Computed values

heavily doped GaAs (F-43m) with 3.7% substitution of As by O ([O] = 8.1×10²⁰ cm⁻³) (periodic array of neutral dopants, at the undoped r2SCAN lattice, no spin-orbit coupling) was studied in TASK on r²SCAN geometries (remark: not checked against measurements), where its height of the L valley above the bottom of the conduction band in the pure host equals 0.337 eV.

heavily doped SiGe (F-43m) with 3.7% substitution of Ge by Sn ([Sn] = 8.7×10²⁰ cm⁻³) (ordered alloy, periodic array of neutral dopants, at the undoped r2SCAN lattice, no spin-orbit coupling) was studied in TASK on r²SCAN geometries (remark: not checked against measurements), where its height of the L valley above the bottom of the conduction band in the pure host equals 0.541 eV and its change in L-valley energy upon doping, measured from the conduction band edge equals 0.014 eV.

Within DFT (r2SCAN), SiGe (F-43m) with In on 3.7% of the Si sites (8.7×10²⁰ cm⁻³) (ordered alloy, periodic array of neutral dopants, at the undoped r2SCAN lattice, no spin-orbit coupling) (remark: not checked against measurements) is found to have a height of the L valley above the bottom of the conduction band in the pure host of 0.421 eV and a change in L-valley energy upon doping, measured from the conduction band edge of 0.006 eV.

heavily doped SiGe (F-43m) with 3.7% substitution of Si by Al ([Al] = 8.7×10²⁰ cm⁻³) (ordered alloy, periodic array of neutral dopants, at the undoped r2SCAN lattice, no spin-orbit coupling) was studied in DFT (r2SCAN) (remark: not checked against measurements), where its height of the L valley above the bottom of the conduction band in the pure host equals 0.421 eV and its change in L-valley energy upon doping, measured from the conduction band edge equals 0.012 eV.

heavily doped SiGe (F-43m) with 0.926% substitution of Si by Sb ([Sb] = 2.2×10²⁰ cm⁻³) (ordered alloy, periodic array of neutral dopants, at the undoped r2SCAN lattice, no spin-orbit coupling) was studied in LAK on r²SCAN geometries (remark: not checked against measurements), where its height of the L valley above the bottom of the conduction band in the pure host equals 0.451 eV and its change in L-valley energy upon doping, measured from the conduction band edge equals 0.009 eV.

Within TASK on r²SCAN geometries, heavily doped GaAs (F-43m) with 3.7% substitution of Ga by Mg ([Mg] = 8.1×10²⁰ cm⁻³) (periodic array of neutral dopants, at the undoped r2SCAN lattice, no spin-orbit coupling) (remark: not checked against measurements) is found to have a height of the L valley above the bottom of the conduction band in the pure host of 0.337 eV and a change in L-valley energy upon doping, measured from the conduction band edge of 0.015 eV.

heavily doped SiGe (F-43m) with 3.7% substitution of Ge by Al ([Al] = 8.7×10²⁰ cm⁻³) (ordered alloy, periodic array of neutral dopants, at the undoped r2SCAN lattice, no spin-orbit coupling) was studied in LAK on r²SCAN geometries (remark: not checked against measurements), where its height of the L valley above the bottom of the conduction band in the pure host equals 0.451 eV and its change in L-valley energy upon doping, measured from the conduction band edge equals 0.012 eV.

Within TASK on r²SCAN geometries, heavily doped SiGe (F-43m) with 3.12% substitution of Ge by Bi ([Bi] = 7.3×10²⁰ cm⁻³) (ordered alloy, periodic array of neutral dopants, at the undoped r2SCAN lattice, no spin-orbit coupling) (remark: not checked against measurements) is found to have a height of the L valley above the bottom of the conduction band in the pure host of 0.541 eV and a change in L-valley energy upon doping, measured from the conduction band edge of 0.060 eV.

the F-43m phase of SiGe with In-for-Ge substitution at 6.25% of the Ge positions (doping level 1.5×10²¹ cm⁻³) (ordered alloy, periodic array of neutral dopants, at the undoped r2SCAN lattice, no spin-orbit coupling) was studied in HSE06 on r²SCAN geometries (remark: not checked against measurements), where its height of the L valley above the bottom of the conduction band in the pure host equals 0.426 eV.

heavily doped SiGe (F-43m) with 1.56% substitution of Ge by N ([N] = 3.7×10²⁰ cm⁻³) (ordered alloy, periodic array of neutral dopants, at the undoped r2SCAN lattice, site symmetry 3m, no spin-orbit coupling) was studied in DFT (r2SCAN) (remark: not checked against measurements), where its height of the L valley above the bottom of the conduction band in the pure host equals 0.421 eV.

heavily doped SiGe (F-43m) with 3.12% substitution of Si by Pb ([Pb] = 7.3×10²⁰ cm⁻³) (ordered alloy, periodic array of neutral dopants, at the undoped r2SCAN lattice, no spin-orbit coupling) was studied in DFT (r2SCAN) (remark: not checked against measurements), where its height of the L valley above the bottom of the conduction band in the pure host equals 0.421 eV and its change in L-valley energy upon doping, measured from the conduction band edge equals 0.006 eV.

Within TASK on r²SCAN geometries, heavily doped GaAs (F-43m) with 3.12% substitution of As by O ([O] = 6.9×10²⁰ cm⁻³) (periodic array of neutral dopants, at the undoped r2SCAN lattice, no spin-orbit coupling) (remark: not checked against measurements; its carriers are neither clearly free nor bound) is found to have a height of the L valley above the bottom of the conduction band in the pure host of 0.337 eV.

heavily doped GaAs (F-43m) with 3.12% substitution of Ga by Zn ([Zn] = 6.9×10²⁰ cm⁻³) (periodic array of neutral dopants, at the undoped r2SCAN lattice, no spin-orbit coupling) was studied in LAK on r²SCAN geometries (remark: not checked against measurements), where its height of the L valley above the bottom of the conduction band in the pure host equals 0.269 eV and its change in L-valley energy upon doping, measured from the conduction band edge equals 0.007 eV.

Within LAK on r²SCAN geometries, heavily doped SiGe (F-43m) with 3.12% substitution of Ge by P ([P] = 7.3×10²⁰ cm⁻³) (ordered alloy, periodic array of neutral dopants, at the undoped r2SCAN lattice, no spin-orbit coupling) (remark: not checked against measurements) is found to have a height of the L valley above the bottom of the conduction band in the pure host of 0.451 eV and a change in L-valley energy upon doping, measured from the conduction band edge of 0.009 eV.